First-principles data

compound	system	functional	remark	initial-state Ga 1s binding-energy shift (relative to its element's mean in the defect-free film) [eV]	initial-state Ga 1s binding-energy shift (relative to the same atom without the defect) [eV]
amorphous Ga-Zn oxide (Ga:Zn = 5:1)	Ga atom (with a share of the trapped electrons; neighbours O at 1.87, 1.98 and 2.02 Å; nearest metal Ga at 2.55 Å; 1.49 Å from the defect) at an O vacancy (charge 0; the missing O was bonded to 3 Ga; nearest metals Ga at 1.5 Å, Ga at 1.7 Å, Ga at 2.9 Å, Ga at 3.0 Å and Zn at 3.5 Å)	r2SCAN	not checked against measurements; a learned potential made the glass; with the core hole its sign may differ	0.19	-0.09
amorphous indium gallium oxide with an atomic In:Ga ratio of 1:2	Ga atom (bonded to 4 O; 3.42 Å from the defect) at an O vacancy holding two H (charge 0; as two H on metals; the missing O was bonded to 2 In and 1 Ga; nearest metals Ga at 1.9 Å, Ga at 2.7 Å, In at 2.9 Å, Ga at 3.2 Å and In at 3.3 Å)	r2SCAN	not checked against measurements; a learned potential made the glass; with the core hole its sign may differ	-0.82	-0.23
In-Ga-Zn oxide (amorphous, 1:4:1 metal atomic ratio)	Ga atom (bonded to 4 O; 3.75 Å from the defect) at interstitial H (charge -1; as a hydroxyl; nearest metals Ga at 2.4 Å, Zn at 2.5 Å, Ga at 2.8 Å, In at 2.8 Å and Zn at 3.0 Å)	r2SCAN	not checked against measurements; a learned potential made the glass; metals trap two of the electrons, and in HSE06 such forms are almost never as stable as charge +1; without the cell's charged background, about 0.2 eV higher per unit of positive charge; with the core hole its sign may differ	0.17	0.01
amorphous gallium zinc oxide with an atomic Ga:Zn ratio of 1:1	Ga atom (bonded to 5 O; 3.98 Å from the defect) at an O vacancy (charge 0; the missing O was bonded to 1 Ga and 3 Zn; nearest metals Zn at 1.5 Å, Zn at 1.6 Å, Zn at 1.9 Å, Ga at 1.9 Å and Zn at 3.7 Å)	r2SCAN	not checked against measurements; a learned potential made the glass; with the core hole its sign may differ	-0.28	0.06